HfTiZr2S2Se6 in Pm, 1 + 1 superlattice | LDA | enthalpy of formation: -1.37 eV per atom
Ir4In3Pb3 in P2/m, 1 + 1 superlattice | r²SCAN | enthalpy of formation: 0.04 eV per atom
Ta2Co in I4/mcm | GGA-PBEsol | enthalpy of formation: -0.27 eV per atom
HfTiCo2Pd2In2 in P4/nmm, 2 + 2 superlattice | GGA-PBEsol | enthalpy of formation: -0.49 eV per atom
Ta2Mo3W3 in Pmmn, 2 + 2 superlattice | OFR2 (remark: doubtful: it includes the strain energy of another functional's geometry) | enthalpy of formation: -0.10 eV per atom
Zr3Cd in Pm-3n | r²SCAN | enthalpy of formation: -0.10 eV per atom
IrTeF in P3m1 | RPA@r2SCAN | enthalpy of formation: -0.58 eV per atom
Mn2Ga2Se5, sheet | HSE06 (remark: not the ground state; doubtful: it includes the strain energy of another functional's geometry) | enthalpy of formation: -0.84 eV per atom
Ti2SiGe in P21/c, 2 + 2 superlattice | GGA-PBEsol | enthalpy of formation: -0.75 eV per atom
VRu3 in Pm-3m | LDA (remark: doubtful: it includes the strain energy of another functional's geometry) | enthalpy of formation: -0.06 eV per atom
Sc2HfTiRu2Co2 in P4mm, 1 + 1 superlattice | TM (remark: doubtful: it includes the strain energy of another functional's geometry) | enthalpy of formation: -0.53 eV per atom
Ca6S5 in C2/m | SCAN+rVV10 (remark: doubtful: it includes the strain energy of another functional's geometry) | enthalpy of formation: -2.24 eV per atom
CaCoAuSiGe in P-4m2, 4 + 4 superlattice | PET-OMat-S (machine-learned potential) | enthalpy of formation: -0.40 eV per atom
NbPtSe3Te in P3m1 | r2SCAN+D3(BJ) | enthalpy of formation: -0.57 eV per atom
PtSeS in P3m1 | rev-vdW-DF2 | enthalpy of formation: -0.42 eV per atom
Nb3Te in Pm-3n | PET-MAD-S 1.6 (machine-learned potential) | enthalpy of formation: -0.24 eV per atom